Computed values

MgZr5N6 (space group C2/m) / r2SCAN / worst-axis ρ<sub>0λ</sub> 17.3 ×10⁻¹⁶ Ω m²
C<sub>28</sub>H<sub>40</sub>Cl<sub>4</sub>N<sub>2</sub>Nb (space group #1) / r2SCAN+rVV10 / saturation magnetization 0.016 T
Cd(NH<sub>3</sub>)<sub>2</sub>I<sub>2</sub> (space group #12) / r2SCAN+rVV10 / electron occupation of the 4d subshell per cadmium atom 10 / occupied Cd 4d band center relative to the valence band maximum -7.31 eV / electron occupation of the 2p subshell per nitrogen atom 4.4 / occupied N 2p band center relative to the valence band maximum -5.82 eV / electron occupation of the 1s subshell per hydrogen atom 0.5 / occupied H 1s band center relative to the valence band maximum -6.99 eV
Ag<sub>3</sub>TcCl<sub>8</sub> (space group #21) / r2SCAN+rVV10 / nearest-neighbour Tc–Cl distance 2.35 angstrom / nearest-neighbour Ag–Cl distance 2.51 angstrom
Ga<sub>2</sub>VBr<sub>2</sub>Cl<sub>6</sub> (space group #147) / r2SCAN+U+rVV10 / ΔE<sub>f</sub> -1.26 eV per atom
Ba3AlO4 (space group Pnma) / r2SCAN / normalized volume derivative of the magnetic moment, (V/M)(dM/dV) 0.34 / bulk modulus B 62.0 GPa
LaSb2 (space group Cmce) / r2SCAN+rVV10 / ⟨q<sub>Bader</sub>⟩(La) 1.51 e / ⟨q<sub>Bader</sub>⟩(Sb) -0.76 e
CoPtGe2 (space group P21/m) / r2SCAN / mean atomic volume 14.6 Å^3/atom
K2TaO3F (space group I4mm) / r2SCAN shifted to the HSE06 gap / n(E ⊥ c) at 589 nm 1.83 / refractive index along the c axis at 589 nm 1.77
K<sub>2</sub>PtTe<sub>2</sub> (space group #71) / r2SCAN+rVV10 / electron occupation of the 3p subshell per potassium atom 6.0 / occupied K 3p band center relative to the valence band maximum -14.26 eV / electron occupation of the 5d subshell per platinum atom 9.1 / occupied Pt 5d band center relative to the valence band maximum -2.49 eV / electron occupation of the 5s subshell per tellurium atom 1.8 / occupied Te 5s band center relative to the valence band maximum -10.85 eV
Tl4SeS2 (space group Cmcm) / HSE06 / calculated fundamental gap including spin–orbit effects 0.08 eV
Y3P2Te (space group P-3m1) / r2SCAN / interband ε<sub>2</sub> at 0.5 eV 0.24 / interband ε<sub>2</sub> at 0.75 eV 1.5 / interband ε<sub>2</sub> at 1 eV 15 / interband ε<sub>2</sub> at 1.25 eV 9.5 / interband ε<sub>2</sub> at 1.5 eV 5.0 / interband ε<sub>2</sub> at 2 eV 4.1
La<sub>2</sub>Sc<sub>2</sub>Si<sub>2</sub>N (space group #139) / r2SCAN / normalized volume derivative of the magnetic moment, (V/M)(dM/dV) 1.02 / bulk modulus B 82.7 GPa
BaLa<sub>2</sub>Te<sub>3</sub> (space group #164) / HSE06 / calculated bandgap 0.00 eV
BaTiIr (space group #129) / r2SCAN / optical absorption per unit volume of a small spherical particle in water between 400 and 700 nm 20 μm²/μm³ / optical absorption per unit volume of a small spherical particle in water between 700 and 1350 nm 6.2 μm²/μm³
Y<sub>5</sub>TeS<sub>4</sub> (space group #12) / r2SCAN / ΔE<sub>f</sub> -2.08 eV per atom
BaMg<sub>2</sub>F<sub>8</sub> (space group #12) / r2SCAN / electron occupation of the 5p subshell per barium atom 6.0 / occupied Ba 5p band center relative to the valence band maximum -8.93 eV / electron occupation of the 2p subshell per fluorine atom 5.6 / occupied F 2p band center relative to the valence band maximum -1.93 eV
ScAg3In (space group Cmcm) / r2SCAN / unscreened intraband plasma energy 3.96 eV / lowest of the three principal unscreened plasma energies 2.62 eV / lowest-energy plasmon 10.31 eV / −ε′/ε″ (633 nm) 0.28 / opaque-surface solar absorptance α<sub>sol</sub> 42 % / visible light transmittance of a 10 nm film 29 %
SrVCoAs<sub>2</sub> (space group #119) / HSE06 / calculated energy gap for one spin direction 1.07 eV
KMnCrF<sub>6</sub> (space group #163) / r2SCAN+U / mean atomic volume 15.8 Å^3/atom
Ti<sub>3</sub>TaSn<sub>2</sub> (space group #164) / r2SCAN / net magnetic moment μ 0.00 μB/atom
MnIr7 (space group Fm-3m) / r2SCAN / elastic stiffness constant C<sub>11</sub> 547 GPa / elastic stiffness constant C<sub>12</sub> 227 GPa / elastic stiffness constant C<sub>44</sub> 246 GPa
ThRu4As12 (space group Im-3) / r2SCAN / nearest-neighbour Ru–As distance 2.44 angstrom / nearest-neighbour Th–As distance 3.23 angstrom
La2Pd15Au2 (space group R-3m) / r2SCAN / interband ε<sub>2</sub> at 0.5 eV 86 / interband ε<sub>2</sub> at 0.75 eV 52 / interband ε<sub>2</sub> at 1 eV 40 / interband ε<sub>2</sub> at 1.25 eV 28 / interband ε<sub>2</sub> at 1.5 eV 23 / interband ε<sub>2</sub> at 2 eV 19